## SrMg2YAu4 (space group R-3m), neutral Au-on-Mg antisite, 32-atom cell, from the pure elements
PET-OMAD-S (machine-learned potential) results
ΔE_f: 0.19 eV

## Pt₅Ge₂ (space group C2/c), (100) slab, 10.7 Å film
GGA-PBEsol results
theoretical band gap: 0.00 eV

## Zr₄N₅ (space group C2/m)
r²SCAN results
closest atom–atom distance: 2.101 angstrom

## Fe₅Al₄Si (space group P4/mmm), (110) slab, 4.0 Å film
SevenNet-0 (machine-learned potential) results
surface energy: 1.83 J/m^2

## KLi₂SbSe₄ (space group I4̄2m)
PET-OMAD-S (machine-learned potential) results
remark: without LO-TO splitting
highest Γ-point phonon frequency: 303 cm^-1

## PtPdAl (space group Pnma), neutral Pt-on-Pd antisite, 24-atom cell, from the pure elements
PET-MAD-S 1.6 (machine-learned potential) results
ΔE_f: -0.08 eV

## Ba₃Sc₄O₉ (space group R3̄m)
r²SCAN results
E_f: -3.56 eV atom⁻¹

## Au₅In₈Sb₂ (space group Cm)
vdW-DF3-opt2 results
electronic density of states near the Fermi level (within about 0.4 eV): 0.357 states/eV per atom

## LaGa₆Al (space group P4/mmm), Sn at the Ga position (next to 2 Al and 3 Ga), 1 in 24
SOGGA results
remark: doubtful: it includes the strain energy of another functional's geometry
energy of substitution: 0.46 eV

## SiSn (space group Pmna), Al substituting for Sn, 1 in 16
GGA-PBEsol results
energy of substitution: -0.09 eV

## V₆AlSn (space group Pm3̄)
HSE results
magnetization M: 0.34 μB/atom

## Ca₂VO₃ (space group C2/m)
HSE results
theoretical max. energy gap near E_F: 2.829 eV
theoretical highest occupied to lowest unoccupied eigenvalue gap: 2.829 eV
highest spin magnetic moment among all atomic sites: 2.378 μB

## HfTi2Se, (110) film, about 10 Å thick (on the ordered crystal's own axes)
HISS results
theoretical band gap: 0.00 eV

## Al₅PAsSb₃ (space group Imm2), (010) slab, 6.3 Å film
r²SCAN results
CBM depth below vacuum: 4.94 eV

## Ge₅S₂SeTe₂ (space group Cm)
HSE results
remark: doubtful: it includes the strain energy of another functional's geometry
E_f: -0.07 eV atom⁻¹

## Hf₅VRu₄ (space group P4/mmm)
PET-OMat-S (machine-learned potential) results
remark: not the ground state
elastic stiffness coefficient c44: 69.28 GPa
polycrystalline Poisson's ratio ν (Hill average): 0.294
polycrystalline longitudinal sound velocity: 4.649 km s⁻¹
polycrystalline shear wave velocity: 2.513 km s⁻¹
Debye temperature from elastic constants: 323.2 K

## Ta2W2Se7Te (space group Pm), neutral Se interstitial, 24-atom cell, from the pure elements
HSE results
remark: doubtful: it includes the strain energy of another functional's geometry
ΔE_f: 2.43 eV

## SrCaHgAs₂ (space group Cmc2₁), (100) slab, 8.7 Å film
PBEsol+D3 results
remark: doubtful: it includes the strain energy of another functional's geometry
surface energy: 1.21 J/m^2

## Zr4CoIrPt2Cu4Al4 (space group I-42m)
vdW-DF3-opt2 results
remark: doubtful: it includes the strain energy of another functional's geometry
formation energy referenced to the P4̄m2 phases of Zr₂IrPtCu₂Al₂ and Zr₂CoPtCu₂Al₂: -3.721 meV/atom

## Cd₃Zn₃S₄Se₂ (space group C2), (100) slab, 18.1 Å film
PET-OMAD-S (machine-learned potential) results
surface energy: 0.38 J/m^2

## Y₃CuO₆ (space group P1̄), Er at the Y position (6-fold site), 1 in 9
GGA-PBEsol results
energy of substitution: 0.52 eV

## BeZn₂Te₃ (space group P3m1)
MACE-MPA-0 (machine-learned potential) results
E_f: -0.43 eV atom⁻¹

## ZnGaAsS (space group R3m)
HSE results
theoretical E_g^dir: 1.834 eV

## Cs2BiF6 (space group P-3m1), (10-10) surface, 22.4 Å film
r²SCAN results
remark: doubtful: the average over energy may be far from the value at the Fermi level itself, and can even change the other way
electronic density of states near the Fermi level (within about 0.2 eV): 0.567 states/eV per atom